Simulation summary

compound, case, theory, remark, result
the reaction Ir(C2H4)* → Ir* + C2H4* on Ir(111) precovered with 3.9 CO per nm², 1.03 nm² cell, RPBE//rev-vdW-DF2, this method puts whole depositions too far uphill, "reaction energy E_rxn, non-interacting separate adsorbates 1.56 eV"
hydroxylated α-Al2O3(0001) with 15.3 bridging OH/nm², "reaction O-AlMe2* → O-Al(CH2)* + CH4 (hydrogen transfer between ligands; following O-H* + AlMe3 → O-AlMe2* + CH4; the grafted Al is bonded to one O and one OH of the surface), cell cross-section 1.37 nm² parallel to the surface", RPBE//r2SCAN+rVV10, not checked against measurements, "energy change of reaction, final state = separated products 1.59 eV; ΔE(ads. products), pre-desorption reaction energy 1.68 eV; desorption energy of the volatile product -0.09 eV"